MnCo7 (Im-3m)
functional: PBEsol
C44: 144.7 GPa
largest local spin magnetic moment μ_spin: 2.887 μB
ν (Hill average): 0.357

Fe₁₁Si₅ (Pm-3m, #221)
functional: r2SCAN
C44: 151.6 GPa
largest local spin magnetic moment μ_spin: 2.828 μB
ν (Hill average): 0.062
speed of sound (longitudinal, polycrystalline): 5.348 km/s
polycrystalline transverse sound velocity: 3.655 km/s
elastic Debye temperature θD: 539.7 K

CaAl₂ZrO₆ (R3, #146)
functional: MACE-MPA-0+D3(BJ) (machine-learned potential)
C44: 87.59 GPa
ν (Hill average): 0.244
speed of sound (longitudinal, polycrystalline): 7.861 km/s
polycrystalline transverse sound velocity: 4.577 km/s
elastic Debye temperature θD: 696.6 K

HfCdGa2 (P4/mmm)
functional: MACE-MPA-0 (machine-learned potential)
C44: 51.82 GPa
ν (Hill average): 0.297
speed of sound (longitudinal, polycrystalline): 3.987 km/s
polycrystalline transverse sound velocity: 2.143 km/s
elastic Debye temperature θD: 270.4 K